* PuSe2 in P4/nmm, +1% biaxial strain in the (001) plane: optB86b-vdW net magnetization 1.64 μ_B/atom
* B4 Mn3 in Immm, -1.6% isotropic strain within the (100) plane: PBEsol net magnetization 0.61 μ_B/atom
* Fe2 Te1 in Cmcm, at the lattice parameters of Ni2Te: HSE06 net magnetization 1.91 μ_B/atom
* C1 Fe1 Ga1 Mo1 in P-3m1: rMGGAC net magnetization 0.37 μ_B/atom
* Au4 Cr1 in I4/m, spiral magnetic structure, 120° turn angle: r2SCAN net magnetization 0.00 μ_B/atom
* Cl1 Pr1 S1 in P4/nmm: PBEsol+SOC net magnetization 0.65 μ_B/atom
* Ag1 I4 V1 in C2: LDA net magnetization 0.00 μ_B/atom
* Ni4 Sb1 Zr1 in F-43m, (001) in-plane biaxial strain of +2.4%, no out-of-plane cell relaxation: HSE06 net magnetization 0.20 μ_B/atom
* Co1 Pd7 in I4/mmm: PBEsol net magnetization 0.53 μ_B/atom
* Fe1 Pd2 Pt1 in P3m1, parallel spin alignment: optB86b-vdW net magnetization 0.92 μ_B/atom
* F2 O1 Pu2 S1 in P-4m2, ordered P-4m2 structure with 67% unlike-atom pairs: PBEsol net magnetization 1.67 μ_B/atom
* Ti2Co6B in Fm-3m: WC net magnetization 0.10 μ_B/atom